When tetragonal ordered MgSi₀.₅Ge₀.₅As₂ [I4̄, #82] is calculated with LDA, the volume per atom is 23.3 Å^3/atom.
We ran MACE-MPA-0 (machine-learned potential) on triclinic ZnIn₂S₂Te₂ [P1, #1] and found that its Debye temperature from elastic wave velocities is 194.1 K.
We ran vdW-DF2 on cubic HfMn₄Zn [F4̄3m, #216] and found that its electronic density of states near the Fermi level (within about 0.4 eV) is 1.434 states/eV per atom.
We ran LDA on rhombohedral ordered Ga₁.₅Al₀.₅NSb [R3m, #160] (remark: doubtful: it includes the strain energy of another functional's geometry) and found that its ΔEf is 0.03 eV per atom.
When monoclinic Li₂ZnBrCl₃ [Cm, #8] is calculated with vdW-DF-cx, the electron effective mass is 0.42 m0.
When monoclinic ordered In₀.₅Ga₀.₅Sb₀.₂₅As₀.₇₅ [C2, #5] is calculated with PET-MAD-S 1.6 (machine-learned potential), the ΔEf is -0.34 eV per atom.
We ran HSE06 on Ra2LaMoO6 [Fm-3m] and found that its volume per atom is 16.2 Å^3/atom.
When CdGa4P4Se [R3m] is calculated with r²SCAN, the ρ is 4.558 g cm⁻³, the mean nearest-neighbor separation is 2.391 Å, the lattice parameter a is 3.906 Å, the cell length c is 49.15 Å and the average Ga-site bond length (4 nearest neighbors) is 2.380 Å.
We ran r²SCAN on CrIr3 [Pm-3m] (-1.5% biaxial strain in the (110) plane) and found that its electronic density of states near the Fermi level (within about 0.2 eV) is 0.644 states/eV per atom, its ⟨vF⟩ is 6.099 10⁵ m/s, its near-EF spin polarization is 41.78 %, its largest single-site spin moment (m_max) is 2.318 Bohr magnetons, its E_strain is 14.56 meV per atom and its average in-plane stress (σxx + σyy)/2 (tensile > 0) is -11.66 GPa.
When trigonal TiSn₃S₃Se₅ [P3m1, #156] (uniaxially strained by +0.8% along [11̄00]) is calculated with PET-MAD-S 1.6+D3(BJ) (machine-learned potential), the frequency of the lowest Γ-point optical mode (negative values denote imaginary frequencies) is 15.94 cm-1.
We ran HSE06 on monoclinic ordered BaZn₁.₅Cd₀.₅O₃ [C2, #5] and found that its calculated energy band gap is 2.67 eV.
We ran HSE06 on Cd7S2Se2Te3 [C2/m] and found that its volume per atom is 24.5 Å^3/atom.
We ran r²SCAN on tetragonal ordered Sn₀.₅Ge₀.₂₅Si₀.₂₅ [P4̄m2, #115] (remark: doubtful: the gap is so narrow that the bands may be inverted) and found that its electron effective mass is 0.02 m0.
When rhombohedral BaCuZnGa [R3m, #160] is calculated with TM, the electronic density of states near the Fermi level (within about 0.2 eV) is 0.622 states/eV per atom and the ⟨vF⟩ is 4.403 10⁵ m/s.
We ran PBEsol on LaPdGa5 [P4/mmm] (remark: without LO-TO splitting) and found that its maximum zone-center phonon frequency (no LO-TO splitting) is 214 cm-1.
When orthorhombic ordered In₀.₈Ga₀.₂P₀.₂As₀.₈ [Imm2, #44] (uniaxially strained by -0.8% along [010]) is calculated with PET-OMat-S (machine-learned potential), the volume per atom is 27.7 Å^3/atom.